Computed values

| Compound | Space group | Functional | Result |
|---|---|---|---|
| orthorhombic NbTa$_{5}$C$_{2}$As$_{2}$ | Amm2 | GGA-PBEsol | volume per atom 14.5 Å³/atom |
| orthorhombic SnCu$_{2}$C$_{2}$ | Imm2 | r2SCAN+rVV10 | volume per atom 14.2 Å³/atom |
| orthorhombic GaAlCu$_{5}$Ca | Cmcm | r²SCAN | N(E) within ~0.4 eV of E$_{F}$ 0.299 states/eV per atom |
| tetragonal Sn$_{6}$AgBa | P4/mmm | PET-OMAD-S (machine-learned potential) | lowest q = 0 optical phonon frequency ν$_{opt}$ (minus sign if imaginary) 32.11 cm-1 |